Simulation summary

With r²SCAN, we obtain for trigonal Ta₂CN in P3m1 an average volume per atom of 13.5 Å3/atom.
With r²SCAN, we obtain for orthorhombic Al₃InSbAs₃ in Pmm2 an average volume per atom of 25.8 Å3/atom.
With MACE-MPA-0 (machine-learned potential), we obtain for monoclinic Sn₂Ni₃Cu₂ in Cm an average volume per atom of 15.6 Å3/atom.
With LDA, we obtain for monoclinic BiIn₃Sb₂S₆ in Cm an average volume per atom of 24.3 Å3/atom.